According to HSE06 ΔSCF on r2SCAN+rVV10 geometries, an O atom (in a molecule with no bond to the surface; bonded to H and C; donating an H bond to O) of intact adsorbed 2,2,6,6-tetramethyl-3,5-heptanedione (enol) on α-cristobalite SiO2(101) with OSiMe3 and OH coverages of 2.4 and 2.4 nm⁻² (surface concentration Γ = 0.61 nm⁻²) (remark: its lab check passed, but had no case like this; one of several forms of this termination) has an E_B(O 1s) (adsorbate-free surface E_vac = 0, calibrated to one experimental line) of 538.28 eV and a XPS chemical shift of O 1s from the substrate component of 1.05 eV.
According to r2SCAN ΔSCF on r2SCAN+rVV10 geometries, an O atom (bonded to C; one of 3 alike) of intact adsorbed dicobalt hexacarbonyl tert-butylacetylene on hydroxylated monoclinic HfO2(-111), with 2.3 terminal OH and 2.3 bridging OH per nm² (coverage 0.76 per nm²) (remark: its lab check passed, but had no case like this; less sure, as electrons probably drifted into a level that the hole pulls down) has an E_B(O 1s) (adsorbate-free surface E_vac = 0, calibrated to one experimental line) of 539.30 eV, a XPS chemical shift of O 1s from the substrate component of 4.10 eV and a final-state (screening) contribution to the O 1s binding energy shift from the substrate line of 0.82 eV.
At the PBEsol ΔSCF on r2SCAN+rVV10 geometries level, a surface O atom (bonded to 3 In, and to Si of the adsorbate; 0.2 Å above the adsorbate-free surface's top heavy atom) beside reacted SiH2I2 (split into H2ISi (on O) and I (on In)) on bare bixbyite In2O3(111) (coverage 0.56 per nm²) (remark: its lab check passed, but had no case like this; other products may be lower) shows an E_B(O 1s) (adsorbate-free surface E_vac = 0, calibrated to one experimental line) of 536.75 eV and a XPS chemical shift of O 1s from the substrate component of 1.64 eV.
According to HSE06 ΔSCF on r2SCAN+rVV10 geometries, a surface O atom (bonded to Ga, and to Ti of the adsorbate; 0.8 Å above the adsorbate-free surface's top heavy atom) beside the adsorbed product of the step TiCl4 → TiCl3* + Cl* on beta-Ga2O3 (010) (clean surface) (surface concentration Γ = 0.73 nm⁻²) (remark: its lab check passed, but had no case like this; the surface is metastable, as it has a lower form; the product may have lower forms) has an E_B(O 1s) (adsorbate-free surface E_vac = 0, calibrated to one experimental line) of 536.77 eV and a XPS chemical shift of O 1s from the substrate component of 0.48 eV.
At the PBEsol ΔSCF on r2SCAN+rVV10 geometries level, an O atom (in OH; bonded to H, and to Si of the surface; donating an H bond to N) of reacted O3 (split into OH (with H from the slab, on Si), O (on Si) and O (on N)) on β-Si3N4(0001) with 6.0 Si-H and 6.0 NH per nm² (surface concentration Γ = 0.67 nm⁻²) (remark: its lab check passed, but had no case like this; other products may be lower) shows an E_B(O 1s) (adsorbate-free surface E_vac = 0, calibrated to one experimental line) of 536.50 eV.
At the r2SCAN ΔSCF on r2SCAN+rVV10 geometries level, a surface O atom (bonded to H and 2 Ti; 0.8 Å below the adsorbate-free surface's top heavy atom) beside intact adsorbed BuPO3H2 on hydroxylated anatase TiO2(001) at a terminal OH coverage of 4.7 nm⁻² (surface concentration Γ = 0.78 nm⁻²) (remark: its lab check passed, but had no case like this; the real surface's full reconstruction is left out) shows an E_B(O 1s) (adsorbate-free surface E_vac = 0, calibrated to one experimental line) of 536.86 eV, a XPS chemical shift of O 1s from the substrate component of 1.21 eV, an O 1s CLS in the initial-state approximation, relative to the substrate peak of -0.01 eV and a final-state (screening) contribution to the O 1s binding energy shift from the substrate line of 1.22 eV.
According to PBEsol ΔSCF on r2SCAN+rVV10 geometries, an O atom (in C2H5O; bonded to C, and to Zr of the surface; accepting an H bond from O) of reacted EtOH (split into C2H5O (on Zr) and H (on O)) on bare m-ZrO2(001) surface (surface concentration Γ = 0.93 nm⁻²) (remark: its lab check passed, but had no case like this; the surface is metastable, as it has a lower form; other products may be lower) has an E_B(O 1s) (adsorbate-free surface E_vac = 0, calibrated to one experimental line) of 536.71 eV and a XPS chemical shift of O 1s from the substrate component of 0.89 eV.
At the PBEsol ΔSCF on r2SCAN geometries level, an O atom (bonded to 1 Ti at 2.04 Å and 2 Hf at 2.04 to 2.08 Å; 2.4 Å from the defect's centre; 2.2 Å into the amorphous HfO2 from the electrode's outer plane) at interstitial H (0.9 Å outside the electrode's outer plane) in a stack of a-HfO2 between two Ti3AlC(001) contacts (remark: atoms' shifts narrowly missed their lab check; one small model of the interface; the stack's own moments are left out; the oxide's binding energies are probably too high) shows an O 1s BE (vs. E_F, calibrated to one measured line) of 531.13 eV.
According to HSE06 ΔSCF on r2SCAN+rVV10 geometries, a surface O atom (bonded to 2 Al, and to Al of the adsorbate; level with the adsorbate-free surface's top heavy atom; one of 2 alike) beside the adsorbed product of the step (O)2AlMe* + H2O → (O)2Al(OH)* + CH4 (earlier: AlMe3 monomer binds at O-H and loses Me as CH4, then the grafted group loses Me as CH4 to another O-H) on hydroxylated α-Al2O3(0001) surface with 15.3 bridging OH groups per nm² (surface concentration Γ = 0.73 nm⁻²) (remark: its lab check passed, but had no case like this; the product may have lower forms) has an E_B(O 1s) (adsorbate-free surface E_vac = 0, calibrated to one experimental line) of 534.12 eV and a XPS chemical shift of O 1s from the substrate component of -0.03 eV.
According to RPBE ΔSCF on r2SCAN+rVV10 geometries, a surface O atom (bonded to 3 Ti; accepting an H bond from N; 0.1 Å below the adsorbate-free surface's top heavy atom; one of 3 alike) beside reacted Hf(NMe2)4 (turned into C8H27HfN4 (with H3 from the slab, on O)) on TiN(111) with a mixed O/OH termination (O:OH = 2:1) filling all sites of the next N layer (surface concentration Γ = 0.62 nm⁻²) (remark: its lab check passed, but had no case like this; an idealized termination; other products may be lower; the hole is probably overscreened in this small cell) has an O 1s binding energy (referenced to the Fermi level, calibrated to one measured line) of 530.41 eV.
At the r2SCAN ΔSCF on r2SCAN+rVV10 geometries level, a surface O atom (bonded to H and Zn, and to Si of the adsorbate; donating an H bond to O; 0.7 Å above the adsorbate-free surface's top heavy atom) beside intact adsorbed SiH4 on hydroxylated wurtzite ZnO(0001), with 5.6 bridging OH per nm² (coverage 0.92 per nm²) (remark: its lab check passed, but had no case like this; the slab has an unscreened polarization field; the slab's own field lowers the top's lines by roughly 0.2 eV against the substrate's; at best metastable, as a reacted form is lower; a bond of the surface opens) shows an E_B(O 1s) (adsorbate-free surface E_vac = 0, calibrated to one experimental line) of 535.09 eV, a XPS chemical shift of O 1s from the substrate component of 1.81 eV and an O 1s CLS in the initial-state approximation, relative to the substrate peak of 0.66 eV.
According to r2SCAN ΔSCF, an O atom (bonded to 2 Ti at 1.92 to 2.11 Å and 1 Hf at 2.07 Å; 2.9 Å from the defect's centre; 1.8 Å into the monoclinic HfO2(010) from the electrode's outer plane) at N on O's site (1.5 Å into the monoclinic HfO2(010) from the electrode's outer plane) in a stack of O-enriched TiN(001)/monoclinic HfO2(010)/TiN(001) heterostructure (O excess of 7.5 nm⁻²) (remark: atoms' shifts narrowly missed their lab check; one small model of the interface; includes a wider rearrangement of the stack; the oxide's binding energies are probably too high) has an O 1s BE (vs. E_F, calibrated to one measured line) of 529.43 eV.
At the PBEsol ΔSCF on r2SCAN+rVV10 geometries level, an O atom (in OH; bonded to H, and to 3 Co of the surface) of the adsorbed product of the step H2O → OH* + H* (H2O dissociates at a bond to H) on bare Co(0001) slab (surface concentration Γ = 1.19 nm⁻²) (remark: the product may have lower forms) shows an O 1s binding energy (referenced to the Fermi level, calibrated to one measured line) of 531.72 eV.
At the PBEsol ΔSCF on r2SCAN+rVV10 geometries level, an O atom (bonded to C and Si, and to Mo of the surface; one of 2 alike) of intact adsorbed SiPh(OMe)3 on bare Mo(110) slab (surface concentration Γ = 0.65 nm⁻²) (remark: its lab check passed, but had no case like this) shows an O 1s binding energy (referenced to the Fermi level, calibrated to one measured line) of 533.34 eV.
According to r2SCAN ΔSCF on r2SCAN+rVV10 geometries, an O atom (bonded to H, and to 4 Cu of the surface) of intact adsorbed OH on bare Cu(100) slab (surface concentration Γ = 0.99 nm⁻²) has an O 1s binding energy (referenced to the Fermi level, calibrated to one measured line) of 531.40 eV.
According to HSE06 ΔSCF on r2SCAN+rVV10 geometries, an O atom (bonded to H and C, and to Ta of the surface) of intact adsorbed MeOH on amorphous Ta2O5 surface with OH at an areal density of 4.7 nm⁻² (surface concentration Γ = 0.79 nm⁻²) (remark: its lab check passed, but had no case like this; one small patch, and a learned potential made the glass; the surface is metastable, as it has a lower form) has an E_B(O 1s) (adsorbate-free surface E_vac = 0, calibrated to one experimental line) of 538.84 eV and a XPS chemical shift of O 1s from the substrate component of 3.53 eV.